Calculated properties

At the PBE level, GaAlO3 in Cm (+1.5% biaxial strain in the (100) plane) (remark: doubtful) shows a hole effective mass (harmonic mean over directions) of 3.402 m_e.
According to r²SCAN+rVV10, Li4ZrCO6 in C2 (on the lattice of Li4TiCO6) (remark: doubtful) has a hole effective mass (harmonic mean over directions) of 1.905 m_e.
At the PBEsol level, Li₂H₂SeO₅ in P2₁ (uniaxial strain ∥ [001]: -1.6%) (remark: doubtful) shows a hole effective mass (harmonic mean over directions) of 6.096 m_e.
At the optB88-vdW level, Cd₂Bi₂S₄IBr in Cm ((001) in-plane biaxial strain of +3.6%, no out-of-plane cell relaxation) shows a hole effective mass (harmonic mean over directions) of 0.982 m_e.
According to PBE, Ca₅As₃H in P6₃/mcm has a hole effective mass (harmonic mean over directions) of 0.193 m_e.
At the PBEsol+D3 level, Zn4S3O in Cm (+2.4% biaxial strain in the (010) plane, other dimensions held) shows a hole effective mass (harmonic mean over directions) of 0.379 m_e, an E_strain of 12.16 meV per atom and a ⟨σ∥⟩ (tension positive) of 4.527 GPa.
According to PBE+D3, Ga₈Se₇S in P3m1 has a hole effective mass (harmonic mean over directions) of 0.237 m_e.
At the GLLB-SC level, SnF₂Br₂ in Cmmm ((010) in-plane biaxial strain of +2.4%, no out-of-plane cell relaxation) (remark: doubtful) shows a hole effective mass (harmonic mean over directions) of 4.189 m_e.
At the PBE level, β-Zn₂P₂O₇ shows a hole effective mass (harmonic mean over directions) of 1.422 m_e.
According to PBE+D3(BJ), ScAgBr₄ in P2/m has a hole effective mass (harmonic mean over directions) of 1.009 m_e, an arithmetic mean of the Voigt and Reuss shear moduli of 6.94 GPa, an E_VRH of 18.30 GPa and a Voigt-Reuss-Hill Poisson ratio ν_VRH of 0.318.
According to AM05, Ba₂ZrTiO₆ in Pmm2 ((001) in-plane biaxial strain of -2.25%, no out-of-plane cell relaxation) (remark: doubtful) has a hole effective mass (harmonic mean over directions) of 1.270 m_e.
At the r2SCAN level, GaAl₅P₆ in P3m1 shows a hole effective mass (harmonic mean over directions) of 0.358 m_e.
At the LDA level, Hg₂ZnTe₃ in C2 (under uniaxial strain of +1% in the [100] direction, other dimensions fixed) (remark: doubtful) shows a hole effective mass (harmonic mean over directions) of 0.496 m_e.
At the PBEsol level, SiGe in Cm shows a hole effective mass (harmonic mean over directions) of 0.128 m_e.
According to GLLB-SC, SiO2 in C2 (remark: doubtful) has a hole effective mass (harmonic mean over directions) of 6.434 m_e.
At the PBE level, cubic perovskite CaHfO3 in Pm-3m (remark: doubtful) shows a hole effective mass (harmonic mean over directions) of 1.269 m_e.